Ge-site Ir in ZrGeO₄ (zirconium orthogermanate) (C2/c) (site fraction 1/4) was studied in r²SCAN+rVV10, where its net spin magnetic moment per cell equals 1 μ_B and its maximum spin magnetic moment on a single atom equals 0.673 μ_B.
A neutral Ge-on-Pd antisite in Sr2Pd3Ge (R-3m) (24-atom cell, from the pure elements) was studied in r2SCAN meta-GGA, where its E_f equals 0.66 eV.
The (001) surface of RhCo2 (P4/nmm) (10.4 Å film) was studied in DFT-LDA, where its net magnetization equals 1.25 μB per atom.
A neutral Si vacancy defect (site 2 of 5) in Si₅C (P-3m1) (periodic cell with 36 atoms) was studied in MS2, where its density of states within about 0.4 eV of the Fermi energy equals 0.139 states/eV per atom.
Within DFT-LDA, FeRh₄ZnIn₂ (P4/mmm) (remark: doubtful: it includes the strain energy of another functional's geometry) is found to have an E_form of -0.28 eV atom⁻¹.
CsTlTe (P3m1) was studied in PET-MAD-S 1.6 (machine-learned potential), where its average volume per atom equals 46.0 Å³ per atom.
Within r²SCAN+D3(BJ)-ATM+SOC, the (110) surface of Mg2AuAg (Fm-3m) (9.2 Å film) is found to have a workfunction of 4.12 eV.
HfZrV₂Se₈ (C2/m) was studied in rVV10, where its average volume per atom equals 23.5 Å³ per atom.
Within DFT (PBEsol), a (100) slab of CaAg₂SiSe₄ (I222) (film thickness 3.5 Å) is found to have an electron affinity of 3.69 eV.
Within rev-vdW-DF2, Mo₅Se₉Te (Cm) is found to have an E_form of -0.63 eV atom⁻¹.
A two-dimensional structure of Pd₂SeS₃ (Pc) (1-layer-thick film) was studied in r²SCAN+rVV10, where its E_form equals -0.31 eV atom⁻¹.
GaAl7Sb2As6 (Pmm2) was studied in HSE06 hybrid DFT, where its energy of mixing ΔE_mix (reference states: GaAl₇As₈ and GaAl₇Sb₈, both in space group Pmm2) equals 38.08 meV/atom.
Within TM, I-site Te in ZrIBr₂ (Ama2) (site fraction 1/8) (remark: doubtful: the cells may differ in a second way, such as a distortion that only some of them made, so their differences needn't come from the stated change) is found to have a density of states within about 0.4 eV of the Fermi energy of 0.341 states/eV per atom.
WS₂O (Cmme) was studied in DFT (PBEsol), where its E_form equals -0.78 eV atom⁻¹.
A (001) slab of SrGeF₆ (strontium hexafluorogermanate) (Fm-3m) (film thickness 12.6 Å) was studied in DFT (PBEsol), where its surface energy equals 0.29 J/m2.
Ba₂NiH₄ (I4/mmm) was studied in r2SCAN meta-GGA, where its average volume per atom equals 17.0 Å³ per atom.